[r2SCAN] amorphous InGaZnO₄ quenched at 270 K/ps, Zn atom (bonded to 4 O; 3.54 Å from the defect) at interstitial H (charge -1; as H on metal; nearest metals Ga at 1.6 Å, Ga at 2.0 Å, In at 2.6 Å, Zn at 3.5 Å and Zn at 3.5 Å) (remark: not checked against measurements; a learned potential made the glass; usually not the lowest form at this charge; without the cell's charged background, about 0.2 eV higher per unit of positive charge; with the core hole its sign may differ): ΔEB(Zn 1s, initial state) with respect to the pristine-film Zn average = -0.29 eV, initial-state Zn 1s core-level binding energy shift relative to the same atom in the defect-free structure = -0.46 eV